Computed values

Pt [Fm-3m]
functional: DFT (PBEsol)
density of states within about 0.2 eV of the Fermi level: 1.777 states/eV per atom
mean Fermi velocity: 4.329 10⁵ m/s

Pb-Au compound Pb2Au [#140]
functional: r2SCAN meta-GGA
density of states within about 0.2 eV of the Fermi level: 0.371 states/eV per atom

CrSi (chromium monosilicide) [#198], +0.5% strain applied along the [111] axis
functional: DFT (PBEsol)
density of states within about 0.2 eV of the Fermi level: 1.057 states/eV per atom
energy relative to the unstrained cell: 0.285 meV/atom
uniaxial stress, positive in tension: 1.637 GPa

barium zirconium tantalum oxide (Ba2ZrTaO6) [#123]
functional: LAK
density of states within about 0.2 eV of the Fermi level: 0.192 states/eV per atom

tantalum molybdenum nitride (TaMoN2) [#164]
functional: DFT-LDA
density of states within about 0.2 eV of the Fermi level: 0.385 states/eV per atom

Cd-Ga-Pb compound CdGa2Pb2 [#65]
functional: r²SCAN+rVV10
density of states within about 0.2 eV of the Fermi level: 0.454 states/eV per atom

BiTe (bismuth monotelluride) [#166]
functional: DFT-LDA
density of states within about 0.2 eV of the Fermi level: 0.600 states/eV per atom
mean Fermi velocity: 12.06 10⁵ m/s

yttrium manganese aluminum oxide (Y2MnAlO6) [#148]
functional: DFT (PBE)
density of states within about 0.2 eV of the Fermi level: 0.394 states/eV per atom
spin polarisation near the Fermi level: 100 %
largest spin moment on one atom: 3.582 μB

titanium palladium aluminum chloride (Ti2Pd3AlCl2) [#119]
functional: r²SCAN+rVV10
density of states within about 0.2 eV of the Fermi level: 0.509 states/eV per atom

corundum divanadium trioxide, -3% isotropic strain within the (10-10) plane
functional: DFT (PBEsol)
density of states within about 0.2 eV of the Fermi level: 0.411 states/eV per atom
spin polarisation near the Fermi level: 40.18 %
largest spin moment on one atom: 0.986 μB
energy relative to the unstrained cell: 21.14 meV/atom
mean in-plane stress, positive in tension: -10.97 GPa
experimental value: unstrained V2O3 (R-3c): ordered moment 1.2 μB (for V)

Ru-Rh-Pt-Ni compound RuRhPtNi [#47]
functional: DFT (PBE)
density of states within about 0.2 eV of the Fermi level: 1.701 states/eV per atom
mean Fermi velocity: 2.831 10⁵ m/s
spin polarisation near the Fermi level: -9.55 %
largest spin moment on one atom: 0.467 μB

Na2Mn2AsSb [#99]
functional: DFT (PBEsol)
remark: not the ground state
density of states within about 0.2 eV of the Fermi level: 0.617 states/eV per atom
spin polarisation near the Fermi level: -22.46 %
largest spin moment on one atom: 2.176 μB